Ni₃Sb [#223], neutral interstitial N (Nᵢ), 32-atom cell, Ni-rich by MS-B86bl (remark: doubtful: it includes the strain energy of another functional's geometry) → formation energy 2.02 eV